At the r2SCAN level, aluminum on the boron site (AlB) (site 1 of 3) in yttrium tetraboride (P4/mbm, #127) (1-in-32 replacement) shows a unit cell dimension a of 7.153 angstrom, a c lattice constant of 4.127 angstrom, an average distance from the dopant site to its 5 nearest neighbors of 1.956 angstrom and a ΔV_atom/V_atom of 4.178 %.
At the PBEsol level, As substituting for N in Zr4BN2 (P21/m) (1 in 8) (remark: doubtful: it relaxed to a cell whose proportions differ from the given one's by over 8%) shows a ΔE_sub of 3.54 eV.
According to r2SCAN+D3(BJ), ordered ZrW0.5Mo0.5S4 (Pm, #6) has a unit cell dimension a of 5.899 angstrom, a b of 3.328 angstrom and a c lattice constant of 12.30 angstrom.
At the HSE06 level, a neutral vacant scandium site (VSc) (site 2 of 3) in Sc5As4Se (Immm, #71) (supercell size: 30 atoms) shows a density of states within about 0.4 eV of the Fermi energy of 0.080 states/eV per atom.
According to PBEsol, the (100) surface of Mg2LaPd2 (I4/mmm) (4.1 Å film) has a γ_surf of 1.06 J/m2.
At the PBEsol level, sodium on the titanium site (NaTi) (7-fold site) in Ti5Se4 (I4/m, #87) (6.67% Na-doped) shows a density of states within about 0.4 eV of the Fermi energy of 0.772 states/eV per atom.
According to LDA, the (100) surface plane of RhCo (I41/amd, #141) (t_film = 3.6 Å) has a net magnetic moment μ of 1.36 Bohr magnetons per atom.
At the r2SCAN level, a two-dimensional crystal of MgMn2Cl6 (C2/m, #12) (thickness of 2 layers) (remark: not the ground state) shows a max. atomic spin moment m_s of 4.568 μB.
According to HSE06, the (010) surface of Cs5H4Br (C2/m) (9.1 Å film) has a calculated band gap of 3.09 eV.
At the LDA level, the (110) surface of SnGe2 (Cmcm) (8.2 Å film, hydrogen-capped) shows an ionization energy of 4.73 eV.
At the r2SCAN level, Sc substituting for Ti in orthorhombic CaTiO3 (Pnma) (1 in 8) shows a unit cell dimension a of 5.489 angstrom, a b of 7.673 angstrom, a c lattice constant of 5.382 angstrom, an average distance from the dopant site to its 6 nearest neighbors of 2.064 angstrom and a ΔV_atom/V_atom of 1.723 %.
According to BEEF-vdW, cadmium on the antimony site (CdSb) (site 2 of 2) in CaRhSb2 (R3m, #160) (1-in-16 replacement) has a density of states within about 0.4 eV of the Fermi energy of 0.446 states/eV per atom.
At the DD-RSH-CAM level, silicon on the tellurium site (SiTe) in tellurium(VI) oxide (R-3c, #167) (1-in-8 replacement) shows a total magnetization of the cell of 2 μB and a max. atomic spin moment m_s of 0.314 μB.
According to PBEsol, a neutral vacant tin site (VSn) in Cd3SnSe4 (P4/mmm, #123) (pure-element reservoirs, 32-atom supercell) has an energy of formation of 0.76 eV.
At the r2SCAN level, Ga substituting for Zn (8-fold site) in Ca4Zn3Sn (R-3m) (1 in 12) shows a unit cell dimension a of 5.226 angstrom, a c lattice constant of 25.79 angstrom, an average distance from the dopant site to its 8 nearest neighbors of 3.174 angstrom and a ΔV_atom/V_atom of -0.113 %.
At the rVV10 level, a sheet of In2SeS (Pmn21) (1 layer) shows an ionization energy of 6.26 eV.
At the HSE06 level, the (11-20) surface plane of ScIn2N3 (P3m1, #156) (t_film = 5.2 Å) shows a calculated E_g^dir of 1.627 eV.
At the MACE-MPA-0 (machine-learned potential) level, ordered Cs0.5Rb0.25K0.25CdSb0.5As0.5 (P1, #1) shows an excess enthalpy over a mechanical mixture of P1 CsRbCd2SbAs and P1 CsKCd2SbAs of -0.696 meV atom⁻¹.
At the vdW-DF2 level, cadmium on the silver site (CdAg) in BaMg2AgZn (I4mm, #107) (1-in-9 replacement) (remark: doubtful: it includes the strain energy of another functional's geometry) shows a ΔE_sub of 0.13 eV.
Experiment gives Se (phase not stated) a work function of 5.9 eV (clean surface in vacuum). At the PBEsol level, the (111) surface of Se (Pm-3m) (9.7 Å film) shows an electron work function of 5.84 eV.
At the MS0 level, the (11-20) surface of CaPtAl2 (R3m) (10.8 Å film) shows an electron work function of 3.87 eV.
At the HSE06 level, Ti2In5 (P4/mbm, #127) shows a density of states within about 0.4 eV of the Fermi energy of 0.492 states/eV per atom.
At the HSE06@PBE level, the (11-20) surface plane of CdHgZnTe3 (P3m1, #156) (t_film = 6.7 Å) shows an ionization energy of 5.59 eV.
At the MACE-MPA-0 (machine-learned potential) level, BaPt2In (P63/mmc, #194) shows a B_0 of 61 GPa.